Computed values

* Ga5Cu6Sc3 (No. 12): HISS density of states within about 0.4 eV of the Fermi level 0.363 states/eV per atom